Simulation summary

amorphous SiO₂ with 4.1 OH per 100 Å² of surface, reaction O-H* + HfCp(NMe2)3 → O-Hf(C5H5)(NMe2)2* + HNMe2 (HfCp(NMe2)3 = (cyclopentadienyl)tris(dimethylamido)hafnium) at a full inhibitor layer of 2,2,6,6-tetramethyl-3,5-heptanedione (enol) (bound by Hthd + OH* → C11H19O2* + H2O; 1.4 per nm²), 1.45 nm² cell, gas at 10 Pa by transition-state theory on HSE06-D3(BJ)//r²SCAN+rVV10 (remark: not checked against measurements; one patch of a glass that a learned potential made; the reference layer relaxed to a lower form; the slab has a lower form; with estimated vibrations) → log10 of the net rate per site in s⁻¹, ignoring competing reactions (150 °C) -13.0, log10 of the net rate per site in s⁻¹, ignoring competing reactions (250 °C) -11.6, log10 of the net rate per site in s⁻¹, ignoring competing reactions (350 °C) -10.7
a-Si₃N₄ slab terminated by NH₂ (4.3 nm⁻²) and NH (4.3 nm⁻²), reaction N-H* + MoCp2H2 → N-MoH2(C5H5)* + CpH (MoCp2H2 = bis(cyclopentadienyl)dihydridomolybdenum) at a full inhibitor layer of acetylacetone (enol) (bound by Hacac + NH2* → C5H7O2* + NH3; 3.4 per nm²), less one molecule per cell,, 1.16 nm² cell, gas at 10 Pa by transition-state theory on rev-vdW-DF2//r²SCAN+rVV10 (remark: not checked against measurements; a spectator ligand has slipped on or left its metal; its edge-sharing tetrahedra may be unusually reactive; one patch of a glass that a learned potential made; the slab has a lower form; with estimated vibrations) → log10 of the net rate per site in s⁻¹, ignoring competing reactions (150 °C) -32.1, log10 of the net rate per site in s⁻¹, ignoring competing reactions (250 °C) -26.3, log10 of the net rate per site in s⁻¹, ignoring competing reactions (350 °C) -22.3